| Formula | Symmetry | Case | Method | Remark | Result |
|---|---|---|---|---|---|
| Hf2O(PO4)2 | Cmce | electrons | r2SCAN+SOC | - | thermopower S with 1e+18 carriers/cm³ at room temperature -690 uV/K; thermopower S with 1e+19 carriers/cm³ at room temperature -492 uV/K; thermopower S with 1e+20 carriers/cm³ at room temperature -294 uV/K; thermopower S with 1e+21 carriers/cm³ at room temperature -104 uV/K |
| Cs2AsOF5 | I4mm | - | r²SCAN | - | per-axis rms displacement of Cs atoms from equilibrium at 0 K 0.050 Å; per-axis rms displacement of As atoms from equilibrium at 0 K 0.045 Å; per-axis rms displacement of O atoms from equilibrium at 0 K 0.070 Å; per-axis rms displacement of F atoms from equilibrium at 0 K 0.073 Å |
| double perovskite tricalcium tungstate | - | - | r²SCAN | - | phonon cutoff frequency 817 cm⁻¹; phonon band center 337 cm⁻¹; Debye temperature from the mean phonon frequency 647 K; width of the largest phonon bandgap 63 cm⁻¹; zero-point energy 62.7 meV per atom; gravimetric heat capacity at constant volume (298 K) 0.490 J g⁻¹ K⁻¹ |
| AgScSeS | R3m | - | r²SCAN | - | mean onsite force constant of the silver atoms 44 N/m; mean onsite force constant of the scandium atoms 117 N/m; mean onsite force constant of the selenium atoms 105 N/m; mean onsite force constant of the sulfur atoms 122 N/m |
| BiMg2O2(PO4) | Pnma | for T = 600 K | r²SCAN | - | upper cut-off frequency enclosing 50% of the integrated spectral thermal conductivity κ(ω) for 100 nm grains 77 cm⁻¹; upper cut-off frequency enclosing 90% of the integrated spectral thermal conductivity κ(ω) for 100 nm grains 447 cm⁻¹ |
| Fe3Sb2O4Br4 | Cmce | - | r2SCAN+U+rVV10 and HSE06 | - | frequency ω of the strongest infrared-active mode 531 cm⁻¹; absolute infrared intensity of the most intense band 1474 km/mol; total infrared absorption intensity 6212 km/mol; highest infrared-active longitudinal optical mode frequency 709 cm⁻¹ |
| BaMg2Ga2N4 | Cm | - | r²SCAN | signs depend on the cell's orientation | SHG coefficient d12 -8.39 pm/V; SHG coefficient d13 7.60 pm/V; SHG coefficient d11 6.09 pm/V; SHG coefficient d33 -5.94 pm/V; SHG coefficient d31 -2.27 pm/V; SHG coefficient d32 1.75 pm/V |
| Ba3Pt2O9 | R-3c | - | r²SCAN | - | per-axis rms displacement of Ba atoms from equilibrium at 298 K 0.094 Å; per-axis rms displacement of Pt atoms from equilibrium at 298 K 0.072 Å; per-axis rms displacement of O atoms from equilibrium at 298 K 0.101 Å |
| MnOF | P4_12_12 | - | r2SCAN+U | - | phonon band center 336 cm⁻¹; Debye temperature from the mean phonon frequency 645 K; width of the largest phonon bandgap 19 cm⁻¹; zero-point energy 62.6 meV per atom; gravimetric heat capacity at constant volume (298 K) 0.658 J g⁻¹ K⁻¹ |
| BaLaAlO4 | P2_12_12_1 | electrons as charge carriers | HSE06+SOC | - | thermopower S with 1e+18 carriers/cm³ at 900 K -762 uV/K; thermopower S with 1e+19 carriers/cm³ at 900 K -563 uV/K; thermopower S with 1e+20 carriers/cm³ at 900 K -366 uV/K; thermopower S with 1e+21 carriers/cm³ at 900 K -179 uV/K |
| anti-Ruddlesden-Popper Ba4Sb2O | I4/mmm | - | r2SCAN+rVV10 | - | bulk modulus 40 GPa |
| Lu2ZrO5 | Cmcm | - | r²SCAN | - | highest infrared-active longitudinal optical mode frequency 775 cm⁻¹ |